Computed values

r2SCAN predicts that ordered Cd0.6Zn0.4S (R3m, #160) has an atomic volume of 23 Å³ per atom.

PBEsol gives Al4PN2Sb (P-4m2, #115) (remark: without LO-TO splitting) an ω_max(Γ) of 656 cm-1.